Crystal & Space group & Case & Functional & Electron affinity [eV] \\
\hline
ordered PbS0.5Se0.5 & No. 31 & (100) facet, 8.6 Å thick film & DFT (PBEsol) & 3.56 \\